Computed values

Within r2SCAN+rVV10, a-GeSeS (atomic ratio Ge:Se:S = 43:40:17) (remark: a learned potential made the glass) is found to have a harmonic heat capacity (500 K) of 0.356 J/(g K) and a harmonic heat capacity (600 K) of 0.359 J/(g K).
Within r2SCAN+rVV10, amorphous Hf67Y19Zr14 oxynitride with 47% N (remark: a learned potential made the glass) is found to have a Cahill-Pohl minimum thermal conductivity at 300 K of 0.91 W/(m K), a Cahill-Pohl minimum thermal conductivity at high temperature of 1.0 W/(m K), a longitudinal speed of sound of 5.06 km/s and a transverse speed of sound of 2.62 km/s.
a-Al38Si4.2O42.1N15.6 was studied in r2SCAN+rVV10 (remark: a learned potential made the glass), where its density equals 3.08 g/cm³.
amorphous Ge8Se60Te32 was studied in r2SCAN+rVV10 (remark: a learned potential made the glass; this method failed its lab check; its conductivities tend to be low), where its Allen-Feldman thermal conductivity at 300 K equals 0.135 W/(m K) and its thermal diffusivity at 300 K equals 0.109 mm²/s.
Within r2SCAN+rVV10, a-GeAsTe (atomic ratio Ge:As:Te = 27:19:54) (remark: a learned potential made the glass; this method failed its lab check; its conductivities tend to be low) is found to have a Allen-Feldman thermal conductivity at 300 K of 0.134 W/(m K) and a thermal diffusivity at 300 K of 0.109 mm²/s.
Within r2SCAN with HSE06's shift, a-GeTeS (atomic ratio Ge:Te:S = 48:37:15) (remark: a learned potential made the glass; this method failed a lab check: Tauc gap, between like materials) is found to have a calculated Tauc gap of 0.466 eV.
a-Hf18.2Lu10.2La8O63.6 was studied in r2SCAN+rVV10 (remark: a learned potential made the glass; this method failed its lab check; its conductivities tend to be low), where its Allen-Feldman thermal conductivity at 300 K equals 0.761 W/(m K) and its thermal diffusivity at 300 K equals 0.321 mm²/s.
Within DFT-HSE06, a-GeSiSbTeS (atomic ratio Ge:Si:Sb:Te:S = 32:20:5:31:12) (remark: a learned potential made the glass) is found to have a calculated gap without tail states of 1.564 eV.
amorphous Si70Al30 oxynitride with 31% N was studied in r2SCAN+rVV10 (remark: a learned potential made the glass), where its Cahill-Pohl minimum thermal conductivity at 300 K equals 1.4 W/(m K), its Cahill-Pohl minimum thermal conductivity at high temperature equals 1.8 W/(m K), its longitudinal speed of sound equals 7.99 km/s and its transverse speed of sound equals 4.56 km/s.
a-TaNiSiB (atomic ratio Ta:Ni:Si:B = 62:7:23:8) was studied in DFT-r2SCAN (remark: a learned potential made the glass), where its Kubo-Greenwood resistivity at 300 K equals 203 μΩ cm.
amorphous Al57Ca43 oxynitride with 13% N was studied in DFT-r2SCAN (remark: a learned potential made the glass), where its static dielectric constant equals 10.673.
Within r2SCAN+rVV10, a-Hf22.1Zr6.5Y3.7Ti1.7O66 (remark: a learned potential made the glass; this method failed its lab check; its conductivities tend to be low) is found to have a Allen-Feldman thermal conductivity (600 K) of 1.02 W/(m K).
Within r2SCAN+rVV10, a-Hf30La1.7Ta1.7O66.7 (remark: a learned potential made the glass) is found to have an electronic dielectric constant of 4.31 and a static dielectric constant of 19.4.
Within r2SCAN+rVV10, a-SiC6.692 (2.571 g/cc) (remark: a learned potential made the glass; this method failed its lab check; its conductivities tend to be low) is found to have a Allen-Feldman thermal conductivity (100 K) of 0.450 W/(m K), a Allen-Feldman thermal conductivity (150 K) of 0.783 W/(m K), a Allen-Feldman thermal conductivity (200 K) of 1.08 W/(m K), a Allen-Feldman thermal conductivity (250 K) of 1.32 W/(m K), a Allen-Feldman thermal conductivity (400 K) of 1.80 W/(m K) and a Allen-Feldman thermal conductivity (500 K) of 1.98 W/(m K).
a-GeAsTeSe (atomic ratio Ge:As:Te:Se = 15:22:19:44) was studied in r2SCAN+rVV10 (remark: a learned potential made the glass), where its density equals 4.590 g/cm³, its Young's modulus equals 14.996 GPa, its mean coordination equals 2.537, its mean bond length equals 2.476 Å and its formation energy equals -0.061 eV/atom.
Within r2SCAN+rVV10, amorphous Si78C13N9 at 2.483 g/cm³ (remark: a learned potential made the glass) is found to have a Young's modulus of 146.746 GPa, a mean bond length of 2.169 Å, a formation energy of 0.080 eV/atom and a pressure of -2.508 GPa.
a-Si24.5Sr13.2O62.3 was studied in r2SCAN+rVV10 (remark: a learned potential made the glass), where its harmonic heat capacity (100 K) equals 0.252 J/(g K), its harmonic heat capacity (150 K) equals 0.364 J/(g K), its harmonic heat capacity (200 K) equals 0.452 J/(g K), its harmonic heat capacity (250 K) equals 0.522 J/(g K), its harmonic heat capacity (300 K) equals 0.580 J/(g K) and its harmonic heat capacity (400 K) equals 0.666 J/(g K).
Within r2SCAN+rVV10, amorphous Al69Hf31 oxynitride with 6% N (remark: a learned potential made the glass) is found to have a density of 5.574 g/cm³, a Young's modulus of 162.070 GPa, a mean coordination of the cations of 5.017, a mean bond length of 1.922 Å and a formation energy of -3.259 eV/atom.
amorphous Al62Si38 oxynitride with 50% N was studied in r2SCAN+rVV10 (remark: a learned potential made the glass; this method failed its lab check; its conductivities tend to be low), where its Allen-Feldman thermal conductivity at 300 K equals 1.40 W/(m K) and its thermal diffusivity at 300 K equals 0.612 mm²/s.
Within r2SCAN+rVV10, a-In28.2Mg7.5Al5.8O58.5 (remark: a learned potential made the glass) is found to have a mean Born charge (Al) of 2.75 e, a mean Born charge (In) of 3.17 e, a mean Born charge (Mg) of 2.06 e and a mean Born charge (O) of -2.06 e.
Within r2SCAN+rVV10, a-Si29.1Mg6.4O64.5 (remark: a learned potential made the glass) is found to have a density of 2.37 g/cm³.
Within DFT-HSE06, a S-on-O substitution (SO) in a-SiO2 (remark: this method failed its lab check; a learned potential made the glass; HSE06 spreads holes too much in silica; often metastable) is found to have a standard deviation over sites of the transition level above valence band (0/-1) of 0.27 eV.
a-La21Zr15.8O63.2 was studied in r2SCAN+rVV10 (remark: a learned potential made the glass), where its electronic dielectric constant equals 4.39 and its static dielectric constant equals 24.7.
a-Si32Mg2O66 was studied in r2SCAN+rVV10 (remark: a learned potential made the glass), where its Cahill-Pohl minimum thermal conductivity at 300 K equals 1.0 W/(m K), its Cahill-Pohl minimum thermal conductivity at high temperature equals 1.2 W/(m K), its longitudinal speed of sound equals 5.80 km/s and its transverse speed of sound equals 3.51 km/s.